Within HSE06, interstitial Tc in diamond cubic Si in Fd-3m (charge 0, spin 1/2, about D2d symmetry, nucleus: Si with 4 Si at 2.33 to 2.39 Å and 1 Tc at 2.45 Å, 2.45 Å from the atom with the most spin, mean of 4 alike) (remark: sensitive to the k-mesh; the isotropic part lacks core polarization) is found to have a ²⁹Si Fermi contact term of -6.65 MHz and a b(²⁹Si) (A∥ = a + 2b) of -9.14 MHz.
A nickel dopant on a silicon site in 4H-SiC (4H polytype, charge 0, spin 1, on the hexagonal site of Si, about Cs symmetry, nucleus: Si with 4 C at 1.88 to 1.89 Å, 3.1 Å from the atom with the most spin, mean of 2 alike) was studied in HSE06 (remark: the isotropic part lacks core polarization), where its ²⁹Si Fermi contact term equals -6.47 MHz and its b(²⁹Si) (A∥ = a + 2b) equals -0.76 MHz.